DFT results

tetragonal sodium cadmium iodide Na₂CdI₄ (space group #121) was studied in PET-OMat-S (machine-learned potential), where its single-crystal elastic constant C44 equals 2.04 GPa, its Poisson's ratio (Voigt–Reuss–Hill average) equals 0.365, its longitudinal wave velocity of the polycrystalline aggregate equals 1.386 km/s, its speed of sound (shear waves, polycrystal) equals 0.638 km/s and its ΘD (elastic) equals 58.27 K.
tetragonal zirconium germanide Zr₂Ge (space group #140) was studied in LDA, where its E_f equals -0.82 eV per atom.
Within r2SCAN+D4, orthorhombic Al₄PAsSb₂ (space group #38) is found to have an E_f of -0.40 eV per atom.
trigonal titanium molybdenum aluminum carbide Ti₅MoAl₂C₄ (space group #164) was studied in PBEsol (remark: without LO-TO splitting), where its highest optical phonon frequency at Γ equals 681 cm^-1.